* Hf4Ru3Zn (Pmmm): r²SCAN states at the Fermi level per eV per atom of its element (Hf 5d) 0.24, states at the Fermi level per eV per atom of its element (Ru 4d) 0.11, states at the Fermi level per eV per atom of its element (Zn 3d) 0.006
* BiMnO3 (C2/c): r²SCAN+U elastic constant (C46) 1.2 GPa
* Ti8GeSb2 (C2/m): r²SCAN elastic constant (C44) 79.8 GPa, elastic constant (C55) 56.4 GPa, elastic constant (C66) 38.3 GPa, elastic constant (C15) 10.3 GPa, elastic constant (C25) 18.7 GPa, elastic constant (C35) -14.1 GPa
* CoK2O3 (Cmcm): r²SCAN+U shifted to the HSE06 gap refractive index at 589 nm (along a) 2.08, refractive index at 589 nm (along b) 2.10, refractive index at 589 nm (along c) 2.47
* Cl4F2HfRb2 (C2/m): r²SCAN+rVV10 electron density of states mass 3.7 m_e, effective density of conduction states at 300 K 1.8e+20 per cm³, distance to the next conduction band 1.00 eV, hole mass 3.2 m_e, hole density of states mass 4.6 m_e, effective density of valence states at 300 K 2.5e+20 per cm³
* F8OW2 (P1): r²SCAN+U+rVV10 bulk modulus 27 GPa
* Ag3At2Cl (Imm2): r²SCAN+rVV10 shifted to the HSE06 gap theoretical onset above band gap 0.68 eV, onset of direct absorption at 10 per μm 3.12 eV, direct absorption at 589 nm 2.6 per μm, efficiency of an ideal solar cell 0.5 μm thick by direct absorption 14.5 %
* Cs2Hg3Sn2S8 (P-1): r²SCAN+rVV10 electron mass (at 7° from b) 0.23 m_e, electron mass (at 29° from [111]) 0.37 m_e, electron mass (at 4° from [10−1]) 0.53 m_e
* CeO2SY (P3m1): r²SCAN nearest neighbours (Y–O) 2.27 Å, nearest neighbours (Ce–O) 2.35 Å, nearest neighbours (Y–S) 2.91 Å
* C8H5ClN2O (P21/c): r²SCAN+rVV10 electron mass (along b) 1.8 m_e, electron mass (along a) 3.1 m_e
* Ca4Sn2Zn (R-3m): HSE theoretical band gap 0.00 eV
* Mg2Pd5Pt (Pbam): r²SCAN electrons per atom (filled shells, Pd 4d) 9.4, band centre from the Fermi level (filled shells, Pd 4d) -2.66 eV, electrons per atom (filled shells, Pt 5d) 9.2, band centre from the Fermi level (filled shells, Pt 5d) -2.94 eV
* CuPPtS2 (Cmc21): r²SCAN bulk modulus 129 GPa
* Ba3CrO9Pu2 (P-3m1): r²SCAN magnetic moment 0.27 μB per atom
* GaSe (C2/m): r²SCAN+rVV10 hole density of states mass 1.4 m_e, effective density of valence states at 300 K 4.1e+19 per cm³, distance to the next valence band 0.09 eV
* Cs2Np3O12Pd (R-3m): r²SCAN+U energy above hull 0.0 meV/atom, density 6.76 g/cm³
* CaInPt (Pnma): r²SCAN mean Bader basin volume (Ca) 13.9 Å³, mean Bader basin volume (Pt) 31.1 Å³, mean Bader basin volume (In) 22.2 Å³
* ClF3Re (P-1): r²SCAN+rVV10 formation energy -1.93 eV per atom
* Br6CdInNa (P312): r²SCAN+rVV10 energy above hull 15 meV/atom, cohesive energy 2.74 eV/atom, density 4.55 g/cm³
* CrMnTiW (F-43m): r²SCAN colour CIELAB (L*) 81, colour CIELAB (a*) -1, colour CIELAB (b*) -3, colour CIELAB (C*) 3
* Cl6Rb2TiTl (Pmmn): r²SCAN+U+rVV10 sizes of spin moments (with spin-orbit coupling, Ti) 0.83 μB, net spin moment (with spin-orbit coupling) 1.00 μB per formula unit
* Ag2Br6HgPb (R3): r²SCAN+rVV10 electron mass (in the ab plane) 1.4 m_e, electron mass (along c) 1.2 m_e
* Al5Pd2Zr (I4/mmm): r²SCAN shear modulus 83.5 GPa, Young's modulus 206 GPa, Poisson ratio 0.24, density 5.78 g/cm³, hydrostatic bulk modulus 130 GPa, universal anisotropy index 0.07
* AuS2Ta (P-6m2): r²SCAN states at the Fermi level per eV per atom of its element (Au 5d) 0.018, states at the Fermi level per eV per atom of its element (Ta 5d) 0.21, states at the Fermi level per eV per atom of its element (S 3p) 0.027